Computed values

GGA-PBEsol gives the (001) face of titanium orthosilicate (TiSiO₄) in P2₁, no. 4 (4.8 Å film) an ionization energy of 6.28 eV.